DFT results

Q: What does optB88-vdW give for ZrPt2Si3 (Pmc21) (remark: doubtful: it includes the strain energy of another functional's geometry)?
A: The E_f is -0.58 eV/atom.

Task: estimate the MACE-MPA-0 (machine-learned potential) result for RuMo (R-3m).
Answer: E_f 0.14 eV/atom

Task: estimate the rVV10 result for MoTi2Se6 (C2/m).
Answer: E_f -0.83 eV/atom

Q: What does PBE give for MgCu2Te2 (P-4m2)?
A: The E_f is -0.27 eV/atom.

Q: What does PBEsol give for SrCuSb (P63/mmc)?
A: The E_f is -0.71 eV/atom.

Q: What does PET-OMat-S (machine-learned potential) give for Ir4SiPd (P-6m2)?
A: The E_f is 0.08 eV/atom.

Q: What does PBE give for ordered Pd2Ge0.5Si0.5 (C2/m)?
A: The E_f is -0.48 eV/atom.

Task: estimate the PBE result for DyNi8As5 (Pmmn).
Answer: E_f -0.38 eV/atom

Task: estimate the PET-OMAD-S (machine-learned potential) result for Ga3AlN3Sb (Pmm2).
Answer: E_f -0.37 eV/atom

Q: What does LDA give for CuTaS3 (Amm2)?
A: The E_f is -0.72 eV/atom.

Q: What does PBE+U give for Eu2In2O2S3 (C2/m)?
A: The E_f is -1.90 eV/atom.

Task: estimate the PET-OMat-S (machine-learned potential) result for InGa6Sb7 (R3m).
Answer: E_f -0.13 eV/atom

Task: estimate the BLYP result for Cd3SnS4 (Cmmm) (remark: doubtful: it includes the strain energy of another functional's geometry).
Answer: E_f -0.48 eV/atom

Task: estimate the rev-vdW-DF2 result for W2SeTe3 (P3m1).
Answer: E_f -0.16 eV/atom

Q: What does PBE give for NbCrN (P4/nmm)?
A: The E_f is -0.79 eV/atom.

Q: What does WC give for KLaZr2Se6 (P4/mmm) (remark: doubtful: it includes the strain energy of another functional's geometry)?
A: The E_f is -1.43 eV/atom.

Q: What does MS2 give for ordered ScGa0.5Al0.5O3 (Cm) (remark: doubtful: it includes the strain energy of another functional's geometry)?
A: The E_f is -2.95 eV/atom.

Task: estimate the PET-OMat-S (machine-learned potential) result for ZrIr2 (Fd-3m).
Answer: E_f -0.70 eV/atom

Task: estimate the PBE result for TiIrCoAl (Pmmm) (remark: doubtful: it includes the strain energy of another functional's geometry).
Answer: E_f -0.71 eV/atom

Q: What does PBE give for MoCoNi2 (F-43m) (remark: doubtful: it includes the strain energy of another functional's geometry)?
A: The E_f is 0.10 eV/atom.

Q: What does PET-OMat-S (machine-learned potential) give for dimagnesium nickel tetrahydride (Cmmm)?
A: The E_f is -0.17 eV/atom.

Q: What does r²SCAN give for pyrite iridium(IV) oxide?
A: The E_f is -0.86 eV/atom.
Experimentally, IrO2 (P42/mnm) has a formation enthalpy of -240.2 kJ/mol, or -0.8298 eV/atom.

Q: What does MACE-MPA-0 (machine-learned potential) give for VMnAlC (P3m1) (P3m1 order with 33% unlike pairs)?
A: The E_f is -0.35 eV/atom.

Q: What does LDA give for high quartz (silicon(IV) oxide)?
A: The E_f is -3.14 eV/atom.
In the lab, SiO2 (alpha quartz, P3121) shows a formation enthalpy of -910.94 kJ/mol.